Simulation summary

## Ni$_2$TiZrGe$_4$ in P4mm
r2SCAN meta-GGA results
V/N: 15.3 Å³ per atom

## CaCsSbCl$_6$ in P312
DFT-LDA results
remark: doubtful: it relaxed to a cell whose proportions differ from the given one's by over 8%
V/N: 31.3 Å³ per atom

## RuLaGe$_3$ in I4mm
optB88-vdW results
V/N: 20.6 Å³ per atom

## Ag7Ga2 in P-3m1, +1% uniaxial strain along [0001]
SevenNet-0 (machine-learned potential) results
V/N: 17.8 Å³ per atom

## Al$_4$CuIr$_3$ in I4/mmm, I4/mmm ordered phase, 42% dissimilar pairs
SevenNet-l3i5 (machine-learned potential) results
V/N: 13.7 Å³ per atom

## WNbC$_2$ in Pmm2, uniaxial strain ε = +3% along [100]
GGA-PBEsol results
V/N: 11.0 Å³ per atom

## Bi$_2$Ge$_2$O$_7$ in C2/m
r2SCAN meta-GGA results
V/N: 14.8 Å³ per atom

## InHgBa in P6$_3$/mmc
r2SCAN meta-GGA results
V/N: 33.0 Å³ per atom